DFT results

HSE06 on r2SCAN+rVV10 geometries run on cobalt-doped tetragonal Hf₀.₅Zr₀.₅O₂ (space group P42/nmc) with Co on 6.25% of its cation sites and compensating vacancies on 3.12% of its O sites, unstressed, disorder represented by a single Hf₁₅Zr₁₅Co₂O₆₂ quasirandom cell (remark: not checked against measurements) finished: highest occupied electronic level measured from that of the polar Pca2_1 structure, with energies lined up at the anions = -0.18 eV, ΔE_CBM vs polar Pca21 phase (anion alignment) = 0.45 eV
HSE06 on r2SCAN+rVV10 geometries run on monoclinic (P21/c) ZrO2 with Y on 12.5% of the cation sites and compensating vacancies on 3.12% of the O sites, with the dopants filling adjacent cation planes in turn, normal to the polar phase's a axis, stress-free, Zr28Y4O62 cell (remark: not checked against measurements; the polar phase is strongly distorted) finished: highest occupied electronic level measured from that of the polar Pca2_1 structure, with energies lined up at the anions = -0.06 eV, ΔE_CBM vs polar Pca21 phase (anion alignment) = -0.24 eV
HSE06 on r2SCAN+rVV10 geometries run on lutetium-doped tetragonal Hf₀.₅Zr₀.₅O₂ (space group P42/nmc) with Lu on 18.8% of its cation sites and compensating vacancies on 4.69% of its O sites, unstressed, disorder represented by a single Hf₁₃Zr₁₃Lu₆O₆₁ quasirandom cell (remark: not checked against measurements; the polar phase is strongly distorted; nearer to cubic than to tetragonal) finished: highest occupied electronic level measured from that of the polar Pca2_1 structure, with energies lined up at the anions = 0.00 eV, ΔE_CBM vs polar Pca21 phase (anion alignment) = 0.62 eV
HSE06 on r2SCAN+rVV10 geometries run on nonpolar orthorhombic Pbcn HfO₂ co-doped with 12.5 cat.% Al and 6.25 cat.% Ti and charge-compensated by vacancies on 3.12% of the oxygen sites, unstressed, disorder represented by a single Hf₂₆Al₄Ti₂O₆₂ quasirandom cell (remark: not checked against measurements; the polar phase is strongly distorted) finished: highest occupied electronic level measured from that of the polar Pca2_1 structure, with energies lined up at the anions = -0.28 eV, ΔE_CBM vs polar Pca21 phase (anion alignment) = 0.07 eV
HSE06 on r2SCAN+rVV10 geometries run on antipolar Pbca-HfO₂ with 9.38% of the host cations replaced by cobalt and 4.69% of the oxygen sites left vacant to compensate, unstressed, disorder represented by a single Hf₂₉Co₃O₆₁ quasirandom cell (remark: not checked against measurements) finished: highest occupied electronic level measured from that of the polar Pca2_1 structure, with energies lined up at the anions = -0.21 eV, ΔE_CBM vs polar Pca21 phase (anion alignment) = 0.11 eV
HSE06 on r2SCAN+rVV10 geometries run on antipolar Pbca-HfO₂ with 12.5% of the host cations replaced by lutetium and 3.12% of the oxygen sites left vacant to compensate, unstressed, disorder represented by a single Hf₂₈Lu₄O₆₂ quasirandom cell (remark: not checked against measurements) finished: highest occupied electronic level measured from that of the polar Pca2_1 structure, with energies lined up at the anions = -0.10 eV, ΔE_CBM vs polar Pca21 phase (anion alignment) = -0.06 eV
HSE06 on r2SCAN+rVV10 geometries run on Mn-doped orthorhombic Pbcn Hf₀.₅Zr₀.₅O₂ with 3.12% of cation sites doped and charge-compensating O vacancies on 1.56% of O sites, unstressed, disorder represented by a single Zr₁₆Hf₁₅MnO₆₃ quasirandom cell (remark: not checked against measurements) finished: highest occupied electronic level measured from that of the polar Pca2_1 structure, with energies lined up at the anions = 0.36 eV, ΔE_CBM vs polar Pca21 phase (anion alignment) = -0.06 eV
HSE06 on r2SCAN+rVV10 geometries run on antipolar Pbca ZrO₂ co-doped with 12.5% Sc on the cation sublattice and 6.25% F on the anion sublattice, unstressed, disorder represented by a single Zr₂₈Sc₄O₆₀F₄ quasirandom cell (remark: not checked against measurements) finished: highest occupied electronic level measured from that of the polar Pca2_1 structure, with energies lined up at the anions = -0.10 eV, ΔE_CBM vs polar Pca21 phase (anion alignment) = -0.13 eV
HSE06 on r2SCAN+rVV10 geometries run on nonpolar orthorhombic Pbcn HfO₂ co-doped with 3.12 cat.% La and 3.12 cat.% Sc and charge-compensated by vacancies on 1.56% of the oxygen sites, unstressed, disorder represented by a single Hf₃₀LaScO₆₃ quasirandom cell (remark: not checked against measurements) finished: highest occupied electronic level measured from that of the polar Pca2_1 structure, with energies lined up at the anions = -0.30 eV, ΔE_CBM vs polar Pca21 phase (anion alignment) = -0.14 eV
HSE06 on r2SCAN+rVV10 geometries run on tetragonal (P42/nmc) HfO₂ doped with Sn on 6.25% of the cation sites, plus uncompensated vacancies on 1.56% of the O sites, unstressed, disorder represented by a single Hf₃₀Sn₂O₆₃ quasirandom cell (remark: not checked against measurements; the tetragonal cell is distorted, and is tetragonal only on average) finished: highest occupied electronic level measured from that of the polar Pca2_1 structure, with energies lined up at the anions = -0.03 eV, ΔE_CBM vs polar Pca21 phase (anion alignment) = 0.31 eV
HSE06 on r2SCAN+rVV10 geometries run on Sr-doped orthorhombic Pbcn HfO₂ with 3.12% of cation sites doped and charge-compensating O vacancies on 1.56% of O sites, unstressed, disorder represented by a single Hf₃₁SrO₆₃ quasirandom cell (remark: not checked against measurements) finished: highest occupied electronic level measured from that of the polar Pca2_1 structure, with energies lined up at the anions = -0.24 eV, ΔE_CBM vs polar Pca21 phase (anion alignment) = -0.22 eV
HSE06 on r2SCAN+rVV10 geometries run on silicon-doped monoclinic HfO₂, S.G. P21/c, 3.12% cation-site doping, 3.12% of O sites vacant and uncompensated, unstressed, disorder represented by a single Hf₃₁SiO₆₂ quasirandom cell (remark: not checked against measurements) finished: highest occupied electronic level measured from that of the polar Pca2_1 structure, with energies lined up at the anions = -0.50 eV, ΔE_CBM vs polar Pca21 phase (anion alignment) = -0.49 eV
HSE06 on r2SCAN+rVV10 geometries run on antipolar Pbca-ZrO₂ with 3.12% of the host cations replaced by cadmium and 1.56% of the oxygen sites left vacant to compensate, unstressed, disorder represented by a single Zr₃₁CdO₆₃ quasirandom cell (remark: not checked against measurements) finished: highest occupied electronic level measured from that of the polar Pca2_1 structure, with energies lined up at the anions = -0.11 eV, ΔE_CBM vs polar Pca21 phase (anion alignment) = 0.02 eV
HSE06 on r2SCAN+rVV10 geometries run on tetragonal (P42/nmc) HfO2 with Ga on 12.5% of the cation sites and Ta on 12.5% of the cation sites, stress-free, one quasi-random Hf24Ga4Ta4O64 cell (remark: not checked against measurements; the tetragonal cell is distorted, and is tetragonal only on average) finished: highest occupied electronic level measured from that of the polar Pca2_1 structure, with energies lined up at the anions = -0.20 eV, ΔE_CBM vs polar Pca21 phase (anion alignment) = 0.01 eV
HSE06 on r2SCAN+rVV10 geometries run on antipolar Pbca-HfO₂ with 12.5% of the host cations replaced by aluminum and 3.12% of the oxygen sites left vacant to compensate, unstressed, disorder represented by a single Hf₂₈Al₄O₆₂ quasirandom cell (remark: not checked against measurements; a more distorted form of the stress-free polar phase is lower) finished: highest occupied electronic level measured from that of the polar Pca2_1 structure, with energies lined up at the anions = 0.05 eV, ΔE_CBM vs polar Pca21 phase (anion alignment) = 0.06 eV
HSE06 on r2SCAN+rVV10 geometries run on antipolar Pbca-HfO₂ with 9.38% of the host cations replaced by manganese and 4.69% of the oxygen sites left vacant to compensate, unstressed, disorder represented by a single Hf₂₉Mn₃O₆₁ quasirandom cell (remark: not checked against measurements; the polar phase is strongly distorted) finished: highest occupied electronic level measured from that of the polar Pca2_1 structure, with energies lined up at the anions = -0.15 eV, ΔE_CBM vs polar Pca21 phase (anion alignment) = -0.32 eV
HSE06 on r2SCAN+rVV10 geometries run on ZrO₂ in the tetragonal P42/nmc phase with 6.25% gallium and 6.25% tantalum substitution on the cation sublattice, unstressed, disorder represented by a single Zr₂₈Ga₂Ta₂O₆₄ quasirandom cell (remark: not checked against measurements) finished: highest occupied electronic level measured from that of the polar Pca2_1 structure, with energies lined up at the anions = -0.07 eV, ΔE_CBM vs polar Pca21 phase (anion alignment) = 0.04 eV
HSE06 on r2SCAN+rVV10 geometries run on antipolar orthorhombic (Pbca) Hf0.5Zr0.5O2 with Gd on 6.25% of the cation sites, Ce on 3.12% of the cation sites and compensating vacancies on 1.56% of the O sites, stress-free, one quasi-random Zr15Hf14Gd2CeO63 cell (remark: not checked against measurements; 4f levels left out) finished: highest occupied electronic level measured from that of the polar Pca2_1 structure, with energies lined up at the anions = -0.08 eV, ΔE_CBM vs polar Pca21 phase (anion alignment) = -0.05 eV
HSE06 on r2SCAN+rVV10 geometries run on oxygen-deficient m-Hf₀.₂₅Zr₀.₇₅O₂, S.G. P21/c, 1.56% of the oxygen sublattice vacant without charge compensation, unstressed, disorder represented by a single Zr₂₄Hf₈O₆₃ quasirandom cell (remark: not checked against measurements) finished: highest occupied electronic level measured from that of the polar Pca2_1 structure, with energies lined up at the anions = -0.06 eV, ΔE_CBM vs polar Pca21 phase (anion alignment) = -0.16 eV
HSE06 on r2SCAN+rVV10 geometries run on ZrO₂ in the tetragonal P42/nmc phase with 12.5% lanthanum and 12.5% niobium substitution on the cation sublattice, unstressed, disorder represented by a single Zr₂₄La₄Nb₄O₆₄ quasirandom cell (remark: not checked against measurements; the polar phase is strongly distorted) finished: highest occupied electronic level measured from that of the polar Pca2_1 structure, with energies lined up at the anions = -0.04 eV, ΔE_CBM vs polar Pca21 phase (anion alignment) = -0.01 eV
HSE06 on r2SCAN+rVV10 geometries run on scandium and niobium co-doped HfO₂, antipolar orthorhombic phase (Pbca), at 12.5% and 12.5% of cation sites, respectively, unstressed, disorder represented by a single Hf₂₄Sc₄Nb₄O₆₄ quasirandom cell (remark: not checked against measurements) finished: highest occupied electronic level measured from that of the polar Pca2_1 structure, with energies lined up at the anions = -0.10 eV, ΔE_CBM vs polar Pca21 phase (anion alignment) = -0.11 eV
HSE06 on r2SCAN+rVV10 geometries run on tin-doped o-ZrO₂ (Pbcn), dopant content 18.8% of cation sites, unstressed, disorder represented by a single Zr₂₆Sn₆O₆₄ quasirandom cell (remark: not checked against measurements) finished: highest occupied electronic level measured from that of the polar Pca2_1 structure, with energies lined up at the anions = -0.31 eV, ΔE_CBM vs polar Pca21 phase (anion alignment) = 0.15 eV
HSE06 on r2SCAN+rVV10 geometries run on monoclinic (P21/c) Hf₀.₅Zr₀.₅O₂ where Y and Ce occupy 6.25% and 3.12% of the cation sites and compensating vacancies occupy 1.56% of the O sites, unstressed, disorder represented by a single Zr₁₅Hf₁₄Y₂CeO₆₃ quasirandom cell (remark: not checked against measurements) finished: highest occupied electronic level measured from that of the polar Pca2_1 structure, with energies lined up at the anions = 0.01 eV, ΔE_CBM vs polar Pca21 phase (anion alignment) = 0.24 eV
HSE06 on r2SCAN+rVV10 geometries run on monoclinic (P21/c) HfO₂ where Y and Ce occupy 12.5% and 6.25% of the cation sites and compensating vacancies occupy 3.12% of the O sites, unstressed, disorder represented by a single Hf₂₆Y₄Ce₂O₆₂ quasirandom cell (remark: not checked against measurements; the polar phase is strongly distorted) finished: highest occupied electronic level measured from that of the polar Pca2_1 structure, with energies lined up at the anions = -0.08 eV, ΔE_CBM vs polar Pca21 phase (anion alignment) = 0.13 eV